Simulation summary

DFT (PBEsol) run on LiAl (space group Fd-3m), random distribution of aluminum vacancies, 6.2 per 100 lattice sites, or 12% of the Al sites (remark: many defects may have changed form on relaxing) finished: smallest nearest-neighbour separation between aluminum atoms = 2.56 Å, minimum Al–Li nearest-neighbor distance = 2.63 Å, smallest nearest-neighbour separation between lithium atoms = 2.57 Å
DFT (PBEsol) run on Ni5Al3 (space group Cmmm), random distribution of nickel vacancies, 6.2 per 100 lattice sites, or 10% of the Ni sites (remark: a cell changed shape, which a film might not allow) finished: smallest nearest-neighbour separation between aluminum atoms = 2.67 Å, minimum Al–Ni nearest-neighbor distance = 2.29 Å, smallest nearest-neighbour separation between nickel atoms = 2.36 Å